First-principles data

According to r2SCAN meta-GGA, an O atom (bonded to 1 In and 3 Zn; 3.01 Å from the defect) at an O vacancy holding one H (charge +1; as H on metal; the missing O was bonded to 4 Zn; nearest metals Zn at 1.9 Å, Zn at 2.0 Å, Zn at 2.1 Å, Zn at 2.7 Å and Zn at 3.4 Å) in amorphous In-Zn-O with In:Zn = 1:3 (remark: not checked against measurements; a learned potential made the glass; without the cell's charged background, about 0.2 eV higher per unit of positive charge; with the core hole its sign may differ) has an initial-state O 1s core-level binding energy shift relative to the O average in the defect-free film of 0.44 eV and a defect-induced initial-state shift in the O 1s binding energy of the same atom of 0.29 eV.
According to HSE06 hybrid DFT, a defect pair of Al incorporated on the Ga sublattice and Mn incorporated on the Ga sublattice in GaN (charge 0, spin 2, about Cs symmetry, nucleus: Al with 4 N at 1.87 to 1.90 Å, part of the defect, 3.2 Å from the atom with the most spin) (remark: the isotropic part lacks core polarization) has a principal ²⁷Al hyperfine coupling of smallest magnitude of 2.03 MHz, an intermediate-magnitude principal component of A(²⁷Al) of 2.46 MHz and a ²⁷Al principal hyperfine constant A_ii (largest in magnitude) of 3.99 MHz.